First-principles data

Calculations on an O vacancy holding one H (charge 0; as H on metal; the missing O was bonded to 2 In and 2 Zn; nearest metals In at 2.1 Å, Zn at 2.4 Å, In at 2.4 Å, Zn at 2.6 Å and Ga at 4.1 Å) in low-density amorphous InGaZnO4 (5.24 g/cm³) with r2SCAN meta-GGA (remark: not checked against measurements; a learned potential made the glass; this form is never the stable one in HSE06) yield an In, Ga and H hyperfine-induced ESR width (SD of the full spectrum about its centre) of 553.7 mT, a standard deviation σ of the entire In, Ga and H hyperfine pattern in ESR after removing the nucleus with the largest contribution of 90.1 mT and a normalized participation ratio of the spin density (~170-atom cell) of 0.040.